Simulation summary

We ran DFT-PBEsol on trimanganese silicide (Mn3Si) [Pm-3m] and found that its DOS within ~0.2 eV of EF is 1.018 states/eV per atom, its ⟨vF⟩ is 1.989 10⁵ m/s, its spin polarization P close to the Fermi level is 64.52 %, its G_Hill is 78.15 GPa, its VRH Young's modulus is 211.1 GPa and its elastic constant C11 is 268.7 GPa.

We ran DFT (r2SCAN) on Rb2PdF5 [P4/mmm] (at 7.5 GPa) and found that its DOS within ~0.2 eV of EF is 0.063 states/eV per atom.

When TiFe4Au [F-43m] is calculated with r²SCAN+rVV10 (remark: doubtful), the DOS within ~0.2 eV of EF is 0.692 states/eV per atom, the spin polarization P close to the Fermi level is -55.79 % and the largest on-site spin moment is 2.669 μB.

When In2SeS [R3m] (on the lattice of Y2SeS) is calculated with DFT-PBEsol, the DOS within ~0.2 eV of EF is 0.226 states/eV per atom and the ⟨vF⟩ is 5.366 10⁵ m/s.

We ran optB86b-vdW on Ag5Sn [P-62m] (+2% biaxial strain parallel to (0001)) and found that its DOS within ~0.2 eV of EF is 0.334 states/eV per atom.

When BaAg2AlSn [Imm2] is calculated with HSEsol, the DOS within ~0.2 eV of EF is 0.326 states/eV per atom.

We ran DFT (LDA) on MoSe2 [R-3m] and found that its DOS within ~0.2 eV of EF is 0.287 states/eV per atom and its ⟨vF⟩ is 3.852 10⁵ m/s.

When TiNi4Ga [F-43m] is calculated with DFT (LDA), the DOS within ~0.2 eV of EF is 0.900 states/eV per atom.